L12 Fe3Ge, under uniaxial strain of +1% in the [001] direction
functional: PBEsol
orbital magnetic moment of the most magnetic element: 0.056 Bohr magnetons
strain energy per atom: 0.330 meV/atom
stress along the uniaxial loading direction (positive for tension): 1.021 GPa

rhombohedral Co1 Pd3 Y2 (space group R-3m, rhombohedral)
functional: LDA
remark: doubtful: it includes the strain energy of another functional's geometry
heat of formation: -0.62 eV/atom

tetragonal Li1 Na2 Sb1 Se4 (space group I-4, tetragonal)
functional: PET-OMat-S (machine-learned potential)
min. optical phonon freq. at Γ (imag. as negative): 40.61 1/cm

cubic Pd3 Ru1 (space group Pm-3m, cubic)
functional: LDA
remark: doubtful: it includes the strain energy of another functional's geometry
heat of formation: 0.23 eV/atom